- P diffusion along the Σ5 (310)[001] symmetric tilt grain boundary in bcc Mo: DFT (PBEsol) (remark: the same calculation in r2SCAN missed its lab check) Em^[001] (P interstitial/interstitialcy) 1.66 eV, Em^[1-30] (P interstitial/interstitialcy) 1.66 eV